Calculated properties

crystal	case	method	result
bimolecular gas-phase exchange ZrHF₃ + BH₃ → ZrH₂F₂ + BH₂F	-	ωB97X-D3(BJ)	reacting Zr-F bond length in reactant 1 1.90 Å; first-reactant Mayer bond order for the Zr–F bond that undergoes reaction 0.94; q_Hirshfeld(Zr) in the first reactant 0.95 e; B–H interatomic distance for the bond undergoing reaction in the second reactant 1.20 Å; BO_Mayer(B–H) of the reacting bond in reactant 2 0.98; Hirshfeld charge on B in the second reactant 0.18 e
saddle point for the gas-phase ZrH₂F₂ + SiH₄ → ZrH₃F + SiH₃F ligand-exchange reaction	reaction path with 2S+1 = 1	ωB97X-D3(BJ)	breaking Zr–F bond length 2.19 Å; order of the breaking zirconium-fluorine bond from Mayer analysis 0.34; breaking Si–H bond length 1.68 Å; order of the breaking silicon-hydrogen bond from Mayer analysis 0.53; Zr-H distance (forming bond) 1.98 Å; MBO(Zr···H) for the bond being formed 0.41